compound, case, method, remark, result
"TiN(111), with a full layer of O in the places of the next N, and H on one O in three, carrying the product of O-H* + MoCp2H2 → O-MoH(C5H5)2* + H2", "reaction MoH(C5H5)2* + H2 → MoH2(C5H5)2* + H* (with that H on an atom that held the fragment), 0.93 nm² slab cell, gas phase at 10 Pa", transition-state theory on optB88-vdW//r²SCAN+rVV10, not checked against measurements; a structure isn't fully relaxed; the precursor's own reaction is doubtful; the reference surface relaxed to a lower form, Arrhenius activation energy for reaction from the adsorbed state (250 °C) 1.01 eV; decadic logarithm of the rate coefficient in s⁻¹ for reaction out of the adsorbed state at 250 °C 1.4; decadic logarithm of the reaction probability per incident molecule at 250 °C -11.5
a-HfO2 surface covered with fluorine at 6.7 atoms/nm², "reaction F* + MoO2Cl2 → MoO2FCl2* (bound by one of its O in the place of that F), 1.19 nm² slab cell, gas phase at 10 Pa", transition-state theory on HSE06-D3(BJ)//r²SCAN+rVV10, r2SCAN+rVV10 missed its lab check on sticking probabilities; a lower path may exist; includes a rearrangement of the surface; one patch of a glass that a learned potential made; the slab has a lower form; with estimated vibrations, decadic logarithm of the rate coefficient in s⁻¹ for reaction out of the adsorbed state at 250 °C -2.0
"Cl(0.5 ML, fourfold hollow)/Cu(100) in a c(2×2) structure", "Mo(CO)6 adsorbed, A = 1.01 nm² per cell", r²SCAN+rVV10, -, "closest O···Cl contact, O of the molecule to Cl of the surface 3.24 Å; net Bader charge on the adsorbed molecule -0.02 e"
amorphous SiO2 with 4.1 OH per nm², "Si(NCO)4 adsorbed on a full inhibitor layer of (dimethylamino)trimethylsilane (bound by SiMe3(NMe2) + H* → SiC3H9* + C2H7N; 2.8 per nm²), 1.45 nm² cell, gas at 10 Pa", transition-state theory on rev-vdW-DF2//r²SCAN+rVV10, not checked against measurements; one patch of a glass that a learned potential made; the slab has a lower form; with estimated vibrations, "log10 θ_eq of the intact molecule at 250 °C, neglecting reactions -8.9"
amorphous Si3N4 with 4.3 NH2 and 4.3 NH per nm², "reaction N-H* + MoCl5 → N-MoCl4* + HCl at a full inhibitor layer of butyltrihydroxysilane (bound by Si(nBu)(OH)3 + NH2* → SiC4H11O3* + NH3; 3.4 per nm²), 1.16 nm² cell, gas at 10 Pa", transition-state theory on rev-vdW-DF2//r²SCAN+rVV10, "not checked against measurements; a higher saddle may lie on the way; from a constrained structure, not a true saddle; its edge-sharing tetrahedra may be unusually reactive; its electronic state is in doubt; one patch of a glass that a learned potential made; the separated products may be too high; the slab has a lower form; with estimated vibrations", "log10 of net reaction events per site per second at 250 °C, disregarding competing reactions -26.8; log10 of net reaction events per site per second at 400 °C, disregarding competing reactions -21.3; log10 of net reaction events per site per second at 550 °C, disregarding competing reactions -17.8"
clean W(110) surface, "reaction [C2H5O]* + MoO2Cl2 → Cl* + [C2H5O]MoO2Cl* at a full inhibitor layer of ethanol (bound by EtOH → C2H5O* + ½ H2; 6.7 per nm²), less one molecule per cell,, 1.48 nm² slab cell, gas phase at 10 Pa", transition-state theory on rev-vdW-DF2//r²SCAN+rVV10, "not checked against measurements; from a constrained structure, not a true saddle; the adsorbed precursor is ionized, so this holds only at about one per cell; the reference layer relaxed to a lower form; the top may be a constrained point on the way into the layer; with estimated vibrations", decadic logarithm of the rate coefficient in s⁻¹ for reaction out of the adsorbed state at 400 °C 7.7
bare Mo(110), "reaction Mo(CO)6 → Mo(CO)6* (between the inhibitors) at a full inhibitor layer of iodoethane (bound by EtI → C2H5* + I*; 2.6 per nm²), 1.54 nm² cell", rev-vdW-DF2//r²SCAN+rVV10, "not checked against measurements; the inhibitors move aside, over an unknown barrier", reaction energy from the separated reactants to the adsorbed products -2.32 eV
a-Al2O3 surface covered with fluorine at 7.2 atoms/nm², "reaction HfCl4 → HfCl3* + Cl* at a full inhibitor layer of (dimethylamino)trimethylsilane (bound by SiMe3(NMe2) → SiMe3(NMe2)*; 0.9 per nm²), 1.11 nm² slab cell, gas phase at 10 Pa", transition-state theory on r²SCAN+rVV10, "not checked against measurements; from a constrained structure, not a true saddle; one patch of a glass that a learned potential made; the slab has a lower form; with estimated vibrations", log10(ν / s⁻¹) of the reaction out of the adsorbed state at 250 °C 13.1; decadic logarithm of the rate coefficient in s⁻¹ for reaction out of the adsorbed state at 250 °C 6.4
clean Ru(0001) surface, "reaction [C3H3N2]* + Ru(tmm)(CO)3 → [C3H3N2]Ru(tmm)(CO)2* + CO (Ru(tmm)(CO)3 = tricarbonyl(trimethylenemethane)ruthenium) at a full inhibitor layer of imidazole (bound by imidazole → C3H3N2* + ½ H2; 4.4 per nm²), less one molecule per cell,, 1.57 nm² slab cell, gas phase at 10 Pa", transition-state theory on r²SCAN+rVV10, "not checked against measurements; from a constrained structure, not a true saddle; other bonds change too; the top may be a constrained point on the way into the layer; with estimated vibrations", log10(ν / s⁻¹) of the reaction out of the adsorbed state at 250 °C 12.5; decadic logarithm of the rate coefficient in s⁻¹ for reaction out of the adsorbed state at 250 °C -5.1
clean TiSi2(001) with the C54 structure, "reaction [C2H3O2]* + Hf(NMe2)4 → NMe2* + [C2H3O2]Hf(NMe2)3* (Hf(NMe2)4 = tetrakis(dimethylamido)hafnium) at a full inhibitor layer of acetic acid (bound by AcOH → C2H3O2* + H*; 3.2 per nm²), A = 1.57 nm² per cell", rev-vdW-DF2//r²SCAN+rVV10, not checked against measurements; the slab has a lower form, reaction energy from the separated reactants to the adsorbed products -0.29 eV
clean Pt(111) surface, "reaction C4H9S* → C4H8 + SH* at a full inhibitor layer of butanethiol (bound by BuSH → C4H9S* + ½ H2; 5.4 per nm²), A = 1.67 nm² per cell", RPBE//r²SCAN+rVV10, r2SCAN+rVV10 missed its lab check on layers' densities and losses; a higher saddle may lie on the way; the reference surface relaxed to a lower form, activation energy 1.69 eV
"Co native oxide surface model: wurtzite CoO(0001), 5.7 OH/nm², all bridging", "reaction O-H* + MoO2Cl2 → O-MoO2Cl* + HCl at a full inhibitor layer of butanethiol (bound by BuSH + OH* → C4H9S* + H2O; 5.7 per nm²), less one molecule per cell,, A = 1.40 nm² per cell", optB88-vdW//r²SCAN+rVV10, "not checked against measurements; from a constrained structure, not a true saddle; its electronic state is in doubt; the top may be a constrained point on the way into the layer; this method nearly closes the oxide's gap", "transition-state energy relative to the separated reactants -0.52 eV; ΔE_TS, inhibited minus uninhibited surface, each at its best site 0.91 eV"
clean Co(0001) surface, "reaction C4H9S* + H2 → BuSH + H* at a full inhibitor layer of butanethiol (bound by BuSH → C4H9S* + ½ H2; 6.1 per nm²), A = 1.47 nm² per cell", rev-vdW-DF2//r²SCAN+rVV10, r2SCAN+rVV10 missed its lab check on layers' densities and losses; a higher saddle may lie on the way; a lower path may exist; the saddle may be that of another motion, transition-state energy relative to the separated reactants 1.09 eV; largest barrier from a minimum on the path itself 0.68 eV
"amorphous MoO3 with 4.1 OH per nm² (a model of molybdenum's native oxide), carrying the product of O-H* + Mo(NtBu)2(NMe2)2 → O-Mo(NtBu)2(NMe2)* + HNMe2", "reaction Mo(NtBu)2(NMe2)* + H2 → MoH(NtBu)2* + HNMe2, 1.46 nm² slab cell, gas phase at 10 Pa", transition-state theory on HSE06-D3(BJ)//r²SCAN+rVV10, "not checked against measurements; from a constrained structure, not a true saddle; one patch of a glass that a learned potential made; with estimated vibrations", "log10 of net reaction events per site per second at 150 °C, disregarding competing reactions -7.3; log10 of net reaction events per site per second at 250 °C, disregarding competing reactions -5.1; log10 of net reaction events per site per second at 350 °C, disregarding competing reactions -3.7; log10 of net reaction events per site per second at 450 °C, disregarding competing reactions -2.6"